Calculated properties

| crystal | symmetry | theory | remark | ΔH<sub>mix</sub> relative to Y<sub>2</sub>GeSiO<sub>7</sub> (Cm) and Sc<sub>2</sub>GeSiO<sub>7</sub> (Cm) [meV/atom] |
|---|---|---|---|---|
| YScGeSiO7 | No. 1 | DFT (r2SCAN) | doubtful: it includes the strain energy of another functional's geometry | -4.164 |